{"compound": "PtAgCu2", "space_group": "I4/mmm", "method": "EAM (force field)", "elastic stiffness constant C44 [GPa]": 78.07, "Poisson's ratio (Voigt–Reuss–Hill average)": 0.357, "longitudinal sound velocity vl (polycrystalline) [km s⁻¹]": 3.911, "shear sound speed (polycrystalline) [km s⁻¹]": 1.843, "θD from elastic constants [K]": 259.3}
{"compound": "CsZn₂BO₃Cl₂", "space_group": "R32", "method": "SevenNet-0 (machine-learned potential)", "elastic stiffness constant C44 [GPa]": 5.94, "Poisson's ratio (Voigt–Reuss–Hill average)": 0.331, "longitudinal sound velocity vl (polycrystalline) [km s⁻¹]": 3.816, "shear sound speed (polycrystalline) [km s⁻¹]": 1.917, "θD from elastic constants [K]": 221.9}
{"compound": "Hf₂ZrNbN₄", "space_group": "P-6m2", "method": "PET-MAD-S 1.6 (machine-learned potential)", "elastic stiffness constant C44 [GPa]": 156.9, "Poisson's ratio (Voigt–Reuss–Hill average)": 0.193, "longitudinal sound velocity vl (polycrystalline) [km s⁻¹]": 6.565, "shear sound speed (polycrystalline) [km s⁻¹]": 4.048, "θD from elastic constants [K]": 590.6}
{"compound": "Ti2AgAl3", "space_group": "P3m1", "method": "EAM (force field)", "elastic stiffness constant C44 [GPa]": 18.47, "Poisson's ratio (Voigt–Reuss–Hill average)": 0.368, "longitudinal sound velocity vl (polycrystalline) [km s⁻¹]": 4.966, "shear sound speed (polycrystalline) [km s⁻¹]": 2.268, "θD from elastic constants [K]": 294.7}
{"compound": "In₆P₃As₂Sb", "space_group": "P3m1", "method": "PET-MAD-S 1.6 (machine-learned potential)", "elastic stiffness constant C44 [GPa]": 21.93, "Poisson's ratio (Voigt–Reuss–Hill average)": 0.303, "empirically predicted hardness HV [GPa]": 3.952, "longitudinal sound velocity vl (polycrystalline) [km s⁻¹]": 4.218, "shear sound speed (polycrystalline) [km s⁻¹]": 2.243, "θD from elastic constants [K]": 245.7}
{"compound": "CdHg₂Zn₂Se₅", "space_group": "R3m", "method": "SevenNet-0 (machine-learned potential)", "elastic stiffness constant C44 [GPa]": 11.81, "Poisson's ratio (Voigt–Reuss–Hill average)": 0.362, "longitudinal sound velocity vl (polycrystalline) [km s⁻¹]": 3.233, "shear sound speed (polycrystalline) [km s⁻¹]": 1.501, "θD from elastic constants [K]": 166.4}
{"compound": "SrAu2P", "space_group": "I-4m2", "method": "PET-OMat-S (machine-learned potential)", "elastic stiffness constant C44 [GPa]": 16.83, "Poisson's ratio (Voigt–Reuss–Hill average)": 0.338}
{"compound": "MnCo₄", "space_group": "I4/m", "method": "MEAM (force field)", "elastic stiffness constant C44 [GPa]": 91.24, "maximum zone-centre vibrational frequency of the computational cell [cm⁻¹]": 246.9, "Poisson's ratio (Voigt–Reuss–Hill average)": 0.327, "longitudinal sound velocity vl (polycrystalline) [km s⁻¹]": 5.763, "shear sound speed (polycrystalline) [km s⁻¹]": 2.921, "θD from elastic constants [K]": 436.3}
{"compound": "AgMg₂GaS₄", "space_group": "I-42m", "method": "GGA-PBEsol", "elastic stiffness constant C44 [GPa]": 26.64, "maximum zone-centre vibrational frequency of the computational cell [cm⁻¹]": 352.5, "Poisson's ratio (Voigt–Reuss–Hill average)": 0.361, "longitudinal sound velocity vl (polycrystalline) [km s⁻¹]": 5.154, "shear sound speed (polycrystalline) [km s⁻¹]": 2.404, "θD from elastic constants [K]": 288.7}
{"compound": "Pb₂Ge₂S₃Se", "space_group": "R-3m", "method": "PET-OMAD-S (machine-learned potential)", "elastic stiffness constant C44 [GPa]": 51.34, "Poisson's ratio (Voigt–Reuss–Hill average)": 0.288, "longitudinal sound velocity vl (polycrystalline) [km s⁻¹]": 3.834, "shear sound speed (polycrystalline) [km s⁻¹]": 2.093, "θD from elastic constants [K]": 244.9}
{"compound": "Ag₂Cu₃Ge", "space_group": "R-3m", "method": "PET-OMat-S (machine-learned potential)", "elastic stiffness constant C44 [GPa]": 36.30, "Poisson's ratio (Voigt–Reuss–Hill average)": 0.341, "longitudinal sound velocity vl (polycrystalline) [km s⁻¹]": 4.132, "shear sound speed (polycrystalline) [km s⁻¹]": 2.029, "θD from elastic constants [K]": 277.7}
{"compound": "TiMo2Sb", "space_group": "P42/mmc", "method": "SevenNet-0 (machine-learned potential)", "elastic stiffness constant C44 [GPa]": 40.73, "Poisson's ratio (Voigt–Reuss–Hill average)": 0.371, "longitudinal sound velocity vl (polycrystalline) [km s⁻¹]": 5.597, "shear sound speed (polycrystalline) [km s⁻¹]": 2.536, "θD from elastic constants [K]": 333.5}
{"compound": "CuGaGe", "space_group": "F-43m", "method": "DFT-LDA", "elastic stiffness constant C44 [GPa]": 33.45, "Poisson's ratio (Voigt–Reuss–Hill average)": 0.377, "longitudinal sound velocity vl (polycrystalline) [km s⁻¹]": 4.429, "shear sound speed (polycrystalline) [km s⁻¹]": 1.971, "θD from elastic constants [K]": 264.4}
{"compound": "CuAg", "space_group": "I4₁/amd", "method": "MACE-MPA-0 (machine-learned potential)", "elastic stiffness constant C44 [GPa]": 43.12, "Poisson's ratio (Voigt–Reuss–Hill average)": 0.422}
{"compound": "Pd₇Ni", "space_group": "Fm-3m", "method": "GGA-PBEsol", "elastic stiffness constant C44 [GPa]": 92.63, "max. atomic spin moment ms [Bohr magnetons]": 0.977, "Poisson's ratio (Voigt–Reuss–Hill average)": 0.354, "longitudinal sound velocity vl (polycrystalline) [km s⁻¹]": 4.964, "shear sound speed (polycrystalline) [km s⁻¹]": 2.357, "θD from elastic constants [K]": 326.4}
{"compound": "Ba₄MgTe₅", "space_group": "R-3m", "method": "PET-OMAD-S (machine-learned potential)", "elastic stiffness constant C44 [GPa]": 24.67, "Poisson's ratio (Voigt–Reuss–Hill average)": 0.293, "longitudinal sound velocity vl (polycrystalline) [km s⁻¹]": 3.231, "shear sound speed (polycrystalline) [km s⁻¹]": 1.749, "θD from elastic constants [K]": 172.5}